DFT results

formula & symmetry & method & remark & bulk modulus B [GPa] & lab value \\
\hline
gillespite (FeBaSi4O10) & - & DFT (r2SCAN) & - & 89 & bulk modulus = 62 GPa (gillespite I (tetragonal), single crystal, isothermal, static compression) \\
CaB3O3(OH)5·4H2O & P21/c & SCAN & it relaxed far from the starting structure & 33 & - \\